HZO (HfZrO4) in #7, defect pair of a substitutional aluminum impurity at the zirconium site and a substitutional tungsten impurity at the hafnium site (Al_Zr–W_Hf), polar orthorhombic phase, Hf and Zr in alternate (001) planes, charge -1, spin 1, about C1 symmetry / HSE / net spin on all the Al atoms 0.01 electrons / net spin on all the Hf atoms 0.02 electrons / net spin on all the O atoms 0.40 electrons / net spin on all the W atoms 1.52 electrons / net spin on all the Zr atoms 0.04 electrons
Ge(SiH3)3-H + ClO⁻ reaction (Ge-H oxidation in water, cluster model of SiGe), 3 further explicit waters, etchant at 1 mol/L, one-step oxidation / ωB97M-V/C-PCM//B3LYP-D4 (remark: this method missed its lab check; B3LYP-D4 and ωB97M-V disagree, so the saddle may be misplaced; only the oxidant's O transfer was searched, and its Cl transfer may be much faster; ωB97M-V's barriers for Ge and SiGe are far above those from measured etch rates) / Gibbs energy barrier at 25 °C (largest rise from the reactants or any minimum reached first) 118.8 kJ/mol / log10 of the Eyring rate per bond in s⁻¹ (25 °C, 1 mol/L of etchant) -8.0
glassy As2Se3, reaction Se-Se + H2O → Se-OH + H-Se of one molecule with one Se-Se bond, mean over 3 typical bonds / r2SCAN+rVV10 (remark: this method missed its lab check on reaction energies; a learned potential made the glass; many such bonds gave no path) / reaction energy (from the free gas and the empty glass, negative if favourable) 1.10 eV
atomic O adsorbed on Rh(211) precovered with 3.7 CHC per nm², 1.07 nm² cell / rev-vdW-DF2 / shortest bond from adsorbate O to surface Rh 1.98 Å
amorphous Ga2O3, reaction Ga-O + H2S → Ga-SH + H-O of one molecule with one Ga-O bond, at one 1.91 Å bond picked for a low transition state, with the attacked Ga bonded to 5 O, and the leaving O to 3 Ga at angles of 120° and 121° to the bond, at the transition state / r2SCAN+rVV10 (remark: a learned potential made the glass; other bonds change too; the attacked bond doesn't fully break) / Bader charge of the attacked Ga 1.92 e / Bader charge of the leaving O -1.29 e / Bader charge of the molecule's S -0.50 e / Bader charge of the transferred H 0.57 e
β-Si3N4(0001) with 6.0 NH2 and 6.0 NH per nm², band of the antisymmetric N-H stretch of weakly hydrogen-bonded NH2 bonded to Hf and Si (2 modes per cell) at the reacting site after the step N-HfCl3* + N2H4 → N-HfCl2(NHNH2)* + HCl (earlier: HfCl4 binds at N-H and loses Cl as HCl), 1.5 nm² cell / r2SCAN+rVV10 (remark: the product may have lower forms) / mean length of the stretching bonds 1.014 Å / Cartesian force constant between the bond's two atoms (along the bond) 40.8 eV/Å² / hydrogen-bond length from H to N 2.33 Å
reduced-density amorphous InGaZnO4 (ρ = 4.75 g cm⁻³), O atom (neighbours Zn at 1.89 Å (which has 4 O), Zn at 2.01 Å (4 O), In at 2.07 Å (5 O)), defect-free, quenched sample 7, 1 eV broadening, energy scale calibrated to ZnO's measured peak / r2SCAN with a full core hole (remark: such values missed their lab check; a learned potential made the glass) / onset of the O K-edge absorption (where the cross-section reaches 0.25 Mb) 531.13 eV / centroid of the O K-edge absorption (over 528 to 548 eV) 538.35 eV / peak energy of the O K-edge absorption (1st of 2 peaks) 534.2 eV / peak energy of the O K-edge absorption (2nd of 2 peaks) 541.4 eV
hafnium nitride (HfN) in #225, in tension along [111], other stresses relaxed / r²SCAN (remark: past the first instability in r2SCAN) / transverse strain (perpendicular to the load and to [1-10], at 50% tensile strain) -4.6 %
amorphous oxide with a metal composition of In:Ga:Zn = 1:1:2, Ga atom (with a share of the trapped electrons; neighbours O at 1.89, 1.91 and 1.92 Å; nearest metal Zn at 2.45 Å; 3.36 Å from the defect) at interstitial H (charge -1; as a hydroxyl; nearest metals Zn at 2.5 Å, Zn at 2.6 Å, Ga at 2.7 Å, In at 2.9 Å and Zn at 3.0 Å) / LAK on r2SCAN geometries (remark: such values missed their lab check; a learned potential made the glass; metals trap two of the electrons, and in HSE06 such forms are almost never as stable as charge +1; includes a lasting rearrangement of the glass) / quadrupole coupling C_Q of ⁷¹Ga -21.8 MHz / field-gradient asymmetry η 0.33
AlF3 in the amorphous phase, reaction Al* + 3 F* + 2 NH3(g) → Al vacancy + AlF3(NH3)2(g) at a top Al atom (originally bonded to 5 F), 1.39 nm² cell / rev-vdW-DF2//r2SCAN+rVV10 (remark: not checked against measurements; one site of one small amorphous model) / overall reaction energy per atom removed 1.14 eV
F replacing N near the interface between an Al2O3 overlayer and GaN(0001), 6.2 Å into the GaN from interface 1, the Ga face, (0001), of GaN against Al2O3 / TASK (remark: one site in one model; a metastable level in HSE06; the same calculation in HSE06 missed its lab check) / transition level above valence band of GaN (+2/+1) 2.66 eV / transition level above valence band of GaN (+1/0) 1.99 eV
unfunctionalized GaN(10-10), ordered monolayer of the thiol C6HF5S (R-SH → RS* + H*, R = pentafluorophenyl, H* on a surface anion), 4.06 molecules per nm², 2 per cell / BEEF-vdW on rev-vdW-DF2 geometries (remark: this kind of calculation missed its lab check; such changes were mostly too negative) / change in work function on coating (the step in the vacuum level, with no band bending) 1.05 eV